First-principles data

PBE+D3(BJ) gives trigonal ZrVS4 (space group P-3m1, no. 164) (+1% biaxial strain parallel to (0001)) a net spin moment of 0.17 Bohr magnetons per atom.
MS2 predicts that fcc Ni has a net spin moment of 0.77 Bohr magnetons per atom. In experiments on it, the saturation moment per atom is 0.604 μB (extrapolated to 0 K).